{"compound": "Al on Hf's site near the interface of amorphous HfO2 on amorphous Al2O3", "system": "1.1 Å into the amorphous HfO2 from interface 2, at a site bonded to 6 O", "method": "r²SCAN", "remark": "one site in one model; the glass itself may hold the carrier; includes a wider rearrangement of the stack; involves a charge at which the stack's own anions bond to each other; not converged with the cell's size; the same calculation in HSE06 missed its lab check", "(+1/-1) charge transition level above the VBM of amorphous HfO2 [eV]": 0.28}